Computed values

When neutral Cu in an interstitial position in O₃Pb₂Sn [#11] (supercell of 24 atoms) is calculated with rev-vdW-DF2, the greatest distance moved by any host atom is 0.207 angstrom.
When LiPt₂Sn [#194] is calculated with r2SCAN+SOC, the mean density of states in a window of roughly ±0.2 eV centred on E_F is 0.382 states/eV per atom.
When a neutral S vacancy (next to 3 Ta) in S₄TaW [#187] (24-atom simulation cell, with respect to the elemental phases) is calculated with rev-vdW-DF2, the ΔE_f is 3.05 eV.
When I substituting for S in NbWS2Se2 [P-6m2] (1 in 8) is calculated with PBE+D3(BJ), the substitution energy is 1.46 eV.
We ran AM05 on AgLi₂NaSe₂ [#115] and found that its V/N is 20.9 Å^3/atom.
When Ga on the Hg site (next to 3 Se and 1 Te) in Hg₂SeTe [#160] (sublattice concentration 1/14) is calculated with PET-OMAD-S+D3(BJ) (machine-learned potential), the substitution energy is -0.56 eV.
As measured, undoped O2Zr (tetragonal, P42/nmc) has a band gap of 5.8 eV. When Sb on the Zr site in t-O₂Zr (sublattice concentration 1/8) is calculated with HSE06@PBE, the computed maximum bandgap in the neighbourhood of the Fermi energy is 2.513 eV, the computed energy gap between occupied and unoccupied states is 0.977 eV, the net spin magnetization integrated over the cell is 1 μB and the largest local spin magnetic moment μ_spin is 0.213 μB.
When SSb₂Te₂ [#11] is calculated with r²SCAN, the V/N is 32.5 Å^3/atom.
We ran LDA on a 2D sheet of MoS₅SeW₂ [#8] (N = 2 layers) and found that its computed E_g^dir is 1.208 eV.
When Sn on the Sb site in famatinite (Cu₃S₄Sb) (sublattice concentration 1/4) is calculated with PBEsol, the substitution energy is -1.00 eV.
We ran rSCAN on As₃Ga₄In₂P₃ [#8] (remark: doubtful: it includes the strain energy of another functional's geometry) and found that its formation enthalpy is -0.43 eV atom⁻¹.
When a 2D sheet of S₄SeTe₃Zr₄ is calculated with PBE (remark: doubtful), the workfunction is 4.92 eV.
We ran PBE on Ge₂N₈SiZr₃ [#5] and found that its CBM effective mass is 0.60 mₑ.
When the (010) surface of WMoC [Pna21] (9.1 Å film) is calculated with PBE, the E_surf is 3.07 J/m².
When Mg₃O₄Zn (11-20) [#166] (slab thickness = 6.0 Å) is calculated with r2SCAN+D4, the electron affinity (EA) is 3.08 eV.
We ran PBEsol on ScSi₂Sn₂Sr (010) [#38] (slab thickness = 4.2 Å) and found that its mean density of states in a window of roughly ±0.2 eV centred on E_F is 0.584 states/eV per atom.
We ran r²SCAN on a 2D sheet of FeS and found that its workfunction is 4.93 eV.
We ran PBEsol on hexagonal NiSe (10-10) [#194] (slab thickness = 6.3 Å) (remark: doubtful) and found that its mean density of states in a window of roughly ±0.2 eV centred on E_F is 0.721 states/eV per atom.
We ran HSE06@PBE on CdO₂Zn (010) [#26] (slab thickness = 6.1 Å) and found that its ionization potential is 7.21 eV.
We ran PBE on NiPtSi₂ (010) [#26] (slab thickness = 11.7 Å) and found that its E_surf is 1.96 J/m².
When Si substituting for Al in fluorite-type PtAl2 [Fm-3m] (1 in 16) is calculated with PET-OMat-S (machine-learned potential), the substitution energy is 0.50 eV.
When a 2D sheet of S₂TaTe₂Ti [#12] (N = 2 layers) is calculated with PBE+D3(BJ), the energy of cleavage is 0.56 J/m².
We ran PBEsol on Au₂Bi₂InSn (11-20) [#160] (slab thickness = 7.1 Å) and found that its workfunction is 4.28 eV.
We ran PET-MAD-S 1.6 (machine-learned potential) on a 2D sheet of AsI₃P₃Sb₃ and found that its formation enthalpy is -0.04 eV atom⁻¹.